| crystal | symmetry | system | theory | remark | result |
|---|---|---|---|---|---|
| LiBaGe2 | Pnma | - | r2SCAN+SOC | The undoped crystal's own electrons and holes change the coefficient by 10 μV/K or more up to 10²¹ per cm³ at 300 K, up to 10²¹ at 600 K and up to 10²¹ at 900 K, and the second set's often at heavier doping and lower temperature too. Those values hang on the overlap, and on giving electrons and holes the same relaxation time. r2SCAN can close a real gap. HSE06 gives these bands no gap | thermopower S (undoped, b direction, 300 K) -2 μV/K |
| Ba2N8Si5 | Pmn2_1 | Si self-interstitial, in the growth that favours it most | r2SCAN with HSE06 band edges | further charges may be stable | ΔEf(q = +4) with the Fermi energy at the VBM -2.14 eV; ΔEf(q = +3) with the Fermi energy at the VBM -0.27 eV; ΔEf(q = +2) with the Fermi energy at the VBM 0.87 eV |